Calculated properties

Q: What does transition-state theory on rev-vdW-DF2//r2SCAN+rVV10 give for the reaction AsH3(g) → AsH2* + H* (dissociative adsorption) at the two atoms of one dimer (bare Ge and bare Ge) on clean Si(001)-2×1, with its top two layers of Ge (2.36 nm² cell) (remark: r2SCAN+rVV10 missed its lab check on barriers)?
A: The log10 of the rate of crossing the barrier in s⁻¹ (from the gas at 1 Torr, per free site, 400 °C) is 0.9, the log10 of the rate of crossing the barrier in s⁻¹ (from the gas at 1 Torr, per free site, 600 °C) is 1.3, the log10 of the rate of crossing the barrier in s⁻¹ (from the gas at 1 Torr, per free site, 800 °C) is 1.6, the log10 of the rate of crossing the barrier in s⁻¹ (from the gas at 1 Torr, per free site, 1000 °C) is 1.8, the log10 of the rate constant of crossing the barrier in s⁻¹ (from the adsorbed state, 400 °C) is 6.9 and the log10 of the rate constant of crossing the barrier in s⁻¹ (from the adsorbed state, 600 °C) is 8.2.

Task: estimate the transition-state theory on RPBE//r2SCAN+rVV10 result for the etch step (*O)Si(OH)3 + H2O(g) → *OH + Si(OH)4(g) (H2O breaking the last Si-O back bond; once the site has reacted with 1 H2O) on OH-terminated a-SiO$_2$, 4.1 OH/nm² (Si site with initial Si–O bond lengths of 1.61, 1.62, 1.63 and 1.64 Å, cell area 1.45 nm²) (remark: r2SCAN+rVV10 missed its lab check on barriers; a higher saddle may lie on the way; one patch of a glass that a learned potential made; one site of one small amorphous model; the surface is metastable, as it has a lower form).
Answer: log10 of the rate of crossing the barrier in s⁻¹ (from the gas at 1 Torr, per free site, 25 °C) -20.5, log10 of the rate of crossing the barrier in s⁻¹ (from the gas at 1 Torr, per free site, 250 °C) -10.9, log10 of the rate of crossing the barrier in s⁻¹ (from the gas at 1 Torr, per free site, 600 °C) -5.7, log10 of the rate constant of crossing the barrier in s⁻¹ (from the adsorbed state, 25 °C) -14.4, log10 of the rate constant of crossing the barrier in s⁻¹ (from the adsorbed state, 250 °C) -2.8 and log10 of the rate constant of crossing the barrier in s⁻¹ (from the adsorbed state, 600 °C) 3.3

Task: estimate the transition-state theory on HSE06-D3(BJ)//r2SCAN+rVV10 with a ωB97M-V cluster correction result for the reaction H2O(g) → OH* + H* (dissociative adsorption) at two bonded surface atoms (bare Si and bare Si) on Si(110) surface with all other surface sites capped by H (surface cell area 1.25 nm²) (remark: r2SCAN+rVV10 missed its lab check on barriers).
Answer: log10 of the rate of crossing the barrier in s⁻¹ (from the gas at 1 Torr, per free site, 400 °C) 4.0, log10 of the rate of crossing the barrier in s⁻¹ (from the gas at 1 Torr, per free site, 600 °C) 3.6, log10 of the rate of crossing the barrier in s⁻¹ (from the gas at 1 Torr, per free site, 800 °C) 3.4, log10 of the rate of crossing the barrier in s⁻¹ (from the gas at 1 Torr, per free site, 1000 °C) 3.3, log10 of the rate constant of crossing the barrier in s⁻¹ (from the adsorbed state, 400 °C) 8.3 and log10 of the rate constant of crossing the barrier in s⁻¹ (from the adsorbed state, 600 °C) 9.3

Q: What does transition-state theory on r2SCAN+rVV10 give for the etch step (*N)2(*NH)Si(OCH3) + HF(g) → (*N)2(*NH)SiF + CH3OH(g) (HF replacing OCH3) on β-Si$_3$N$_4$(0001) with NH$_2$ and NH coverages of 6.0 and 6.0 nm⁻² (1.50 nm² supercell) (remark: this method missed its lab check on barriers)?
A: The log10 of the rate of crossing the barrier in s⁻¹ (from the gas at 1 Torr, per free site, 250 °C) is -9.2, the log10 of the rate of crossing the barrier in s⁻¹ (from the gas at 1 Torr, per free site, 600 °C) is -4.5, the log10 of the rate constant of crossing the barrier in s⁻¹ (from the adsorbed state, 25 °C) is -19.1, the log10 of the rate constant of crossing the barrier in s⁻¹ (from the adsorbed state, 250 °C) is -5.6 and the log10 of the rate constant of crossing the barrier in s⁻¹ (from the adsorbed state, 600 °C) is 1.6.